DFT results

[WC] TiSiO4 (titanium orthosilicate) (Cmmm, No. 65) (remark: doubtful: it includes the strain energy of another functional's geometry): formation energy from the elements = -2.89 eV/atom
[RPBE] RbS4I (F-43m, No. 216): volume per atom = 43.7 Å³ per atom
[SevenNet-l3i5 (machine-learned potential)] RuCoCu2 (Fm-3m, No. 225): lowest zone-centre optic mode frequency (negative when imaginary) = 154.4 cm-1
[PBE] NbTa2O6 (P-3m1), -1.2% biaxial strain in the (0001) plane (remark: without LO-TO splitting): highest Γ-point phonon frequency = 598 cm-1
[PBE+U] Gd9W4Sb (P63/mmc): largest atomic spin magnetic moment = 7.120 Bohr magnetons
[MACE-MPA-0 (machine-learned potential)] Mg3CdHgSSe4 (Pm, No. 6), (001) plane strained biaxially by -1.2%: volume per atom = 27.3 Å³ per atom
[LDA] NbW (R-3m, No. 166): volume per atom = 16.7 Å³ per atom
[PBEsol] rock-salt vanadium nitride, fixed VO cell: near-Fermi-level density of states (DOS, window half-width ≈ 0.2 eV) = 0.862 states/eV per atom, average vF = 4.359 10⁵ m/s, largest atomic spin magnetic moment = 0.000 Bohr magnetons
[SevenNet-l3i5 (machine-learned potential)] CdGeAs2 (cadmium germanium arsenide) (Aem2, No. 39): volume per atom = 26.5 Å³ per atom
[SevenNet-0 (machine-learned potential)] BaLaNi2O6 (P4/mmm, No. 123): volume per atom = 12.2 Å³ per atom
[EAM (force field)] FePdCo2 (I4/mmm), +2.4% biaxial strain in the (001) plane: energy difference ΔE with respect to the unstrained lattice = 3.215 meV per atom, direction-averaged in-plane stress σip (positive for tension) = 1.353 GPa
[PET-OMAD-S (machine-learned potential)] HfSiC2 (P6_3mc, No. 186): bulk elastic modulus = 165 GPa
[r2SCAN] HfWTi2O8 (Imm2, No. 44), -2.4% strain applied along the [010] axis: lattice constant a = 6.574 Å, lattice parameter b = 6.516 Å, c = 6.197 Å, volumetric mass density = 7.332 g/cm^3, avg. NN distance rNN = 1.973 Å, min. Ti–1NN distance = 1.962 Å
[PET-OMat-S (machine-learned potential)] Zn2Si2C3 (R3m, No. 160): formation energy from the elements = 0.42 eV/atom
[PBE+D3(BJ)] Hf2ZrS6 (R-3, No. 148), (0001) plane strained biaxially by +1.5%: hole effective mass mh* harmonically averaged over directions = 0.663 mₑ, energy difference ΔE with respect to the unstrained lattice = 4.715 meV per atom, direction-averaged in-plane stress σip (positive for tension) = 2.369 GPa
[r2SCAN] ScZn2Te3H (P-6m2, No. 187): volume per atom = 20.7 Å³ per atom